Simulation summary

crystal, space group, method, E_f [eV atom⁻¹], experiment
TiOI, Pmmn, rev-vdW-DF2, -2.01, -
SnI2, I41/amd, r²SCAN+rVV10, -0.48, "SnI2 (C2/m): formation enthalpy = -143.5 kJ/mol, or -0.4958 eV/atom (298 K)"
VTi3C4, Pm-3m, r2SCAN, -0.86, -
C4H3ON, P-1, r²SCAN+rVV10, -0.26, -